DFT results

Q: What does RPBE on r2SCAN geometries give for a Cd atom occupying a vanadium lattice site (Cd<sub>V</sub>) in divanadium nitride (V<sub>2</sub>N) (space group P-31m, trigonal) (remark: not checked against measurements)?
A: The Cd impurity formation energy, referenced to bulk Cd and bulk V is 4.25 eV.

Q: What does optB86b-vdW on r2SCAN geometries give for an interstitial Mo atom (Mo<sub>i</sub>) in Ta<sub>5</sub>N<sub>6</sub> (space group P6<sub>3</sub>/mcm, hexagonal) (remark: not checked against measurements)?
A: The solution energy of Mo relative to bulk Mo is 2.44 eV.

Q: What does PBEsol on r2SCAN geometries give for an excess Ta atom in non-crystalline Ru<sub>46</sub>W<sub>28</sub>N<sub>26</sub> (geometry-optimized from the largest cavities, site average) (remark: not checked against measurements; a learned potential made the glass; the glass settled further at some sites)?
A: The solution energy referenced to bulk Ta is -0.89 eV.

Q: What does r2SCAN+rVV10 on rescaled r2SCAN geometries give for phosphorus trapped by the tantalum vacancy in ditantalum nitride (Ta<sub>2</sub>N) (space group P-31m, trigonal) (P in a Ta vacancy surrounded by 5 Ta and 1 N, N host atoms displaced from ideal sites, vacancy creation included, P supplied by PH<sub>3</sub> decomposition to H<sub>2</sub>, removed Ta to pure Ta) (remark: not checked against measurements)?
A: The dissolution energy neglecting zero-point vibrations is 2.36 eV and the ZPE-corrected solution energy (ZPE from r2SCAN) is 2.19 eV.

Q: What does r2SCAN give for Y on Ir's site in IrAl (space group Pm-3m) (remark: not checked against measurements; the ideal crystal is unstable in this method; may not be converged with the cell's size)?
A: The Y impurity formation energy, referenced to bulk Y and bulk Ir is 3.79 eV.

Q: What does r2SCAN give for interstitial B in TaSi2 (space group P6222) (most stable site, B next to 4 Si and 4 Ta, B taken from B2H6 with release of H2) (remark: not checked against measurements)?
A: The dissolution energy neglecting zero-point vibrations is 1.72 eV and the solution energy E<sub>sol</sub> including zero-point energy is 1.39 eV.

Q: What does RPBE on r2SCAN geometries give for an Ag atom occupying a Ta lattice site (Ag<sub>Ta</sub>) in TiTaN<sub>2</sub> (space group I4<sub>1</sub>/amd, tetragonal) (alloy with ordered site occupancies) (remark: not checked against measurements)?
A: The Ag impurity formation energy, referenced to bulk Ag and bulk Ta is 4.11 eV.

Q: What does PBEsol on r2SCAN geometries give for an excess Cr atom in non-crystalline Si<sub>3</sub>N<sub>4</sub> (q = +3, midgap Fermi level, mean over the most stable site in each supercell) (remark: not checked against measurements; a learned potential made the glass; the guest binds to a flaw of the glass in some cells; the glass settled further in some cells)?
A: The solution energy referenced to bulk Cr is 2.57 eV and the solution energy with a gas-phase Cr atom as reference is -2.17 eV.

Task: estimate the optB86b-vdW on r2SCAN geometries result for a vanadium atom occupying a Rh lattice site in rhodium silicide (RhSi) (space group Pnma, orthorhombic) (remark: not checked against measurements).
Answer: V impurity formation energy, referenced to bulk V and bulk Rh 1.48 eV

Q: What does PBEsol on r2SCAN geometries give for an excess Sn atom in non-crystalline MoN (geometry-optimized from the largest cavities, site average) (remark: not checked against measurements; a learned potential made the glass)?
A: The solution energy referenced to bulk Sn is 1.08 eV.

Q: What does RPBE on r2SCAN geometries give for a Co atom occupying an Al lattice site (Co<sub>Al</sub>) in Ru<sub>2</sub>Al<sub>3</sub> (space group I4/mmm, tetragonal) (most favorable crystallographically distinct site) (remark: not checked against measurements)?
A: The Co impurity formation energy, referenced to bulk Co and bulk Al is 1.80 eV.

Q: What does r2SCAN give for Hf on Ti's site in Ti3SiC2 (space group P63/mmc) (the lowest of the inequivalent sites) (remark: not checked against measurements)?
A: The Hf impurity formation energy, referenced to bulk Hf and bulk Ti is 0.23 eV.

Q: What does RPBE on rescaled r2SCAN geometries give for an interstitial Cl atom (Cl<sub>i</sub>) in dinickel silicide (Ni<sub>2</sub>Si) (space group Pnma, orthorhombic) (energetically preferred site, Cl with 4 Ni and 2 Si neighbors, HCl as the Cl source, H<sub>2</sub> released) (remark: not checked against measurements; the small cell strains the interstitial, raising its energy)?
A: The dissolution energy neglecting zero-point vibrations is 6.71 eV and the ZPE-corrected solution energy (ZPE from r2SCAN) is 6.71 eV.

Q: What does PBEsol on r2SCAN geometries give for Nb on Ti's site in Ti2CN (space group I41/amd) (an ordered alloy) (remark: not checked against measurements)?
A: The Nb impurity formation energy, referenced to bulk Nb and bulk Ti is 1.02 eV.

Task: estimate the r2SCAN on r2SCAN+rVV10 geometries result for one NO molecule in porous organosilicate glass (SiCOH) with two methyl groups to three Si (modelled as Si27C18O45H54) (at one cell's lowest site, centred 2.43 Å from the nearest atom of the undisturbed glass, closest contact O to H 2.72 Å) (remark: not checked against measurements; the glass is a bond-switching model; the search can miss sites where the gas takes an electron or reacts).
Answer: insertion energy (from the gas phase, negative when bound) -0.08 eV

Q: What does RPBE on r2SCAN geometries give for Ge on Mo's site in MoN (space group Pnma) (remark: not checked against measurements; the perfect host can distort, which makes this less sure)?
A: The Ge impurity formation energy, referenced to bulk Ge and bulk Mo is 3.33 eV.